Simulation summary

formula & symmetry & theory & remark & hole mass (harmonic mean over directions) [m_e] \\
\hline
CdSrF4 & Cmcm, orthorhombic & DFT-PBEsol & doubtful & 2.463 \\